DFT results

DFT-HSE06 gives AgNaY2Sr2Se6 (space group Amm2, No. 38) a volumetric mass density of 5.043 g/cc, an average nearest-neighbour interatomic distance of 2.752 Å, a unit-cell edge length a of 10.77 Å, a cell parameter along the b axis of 4.227 Å, a length of lattice vector c of 13.86 Å and a mean distance between the sodium site and the 4 closest atoms of 2.652 Å.
DFT-PBEsol predicts that TiTa3CN3 (space group Pm, No. 6) has a volumetric mass density of 12.70 g/cc, an average nearest-neighbour interatomic distance of 2.190 Å, a unit-cell edge length a of 5.089 Å, a cell parameter along the b axis of 2.940 Å, a length of lattice vector c of 5.637 Å and a cell angle beta (conventional cell) of 90.12 °.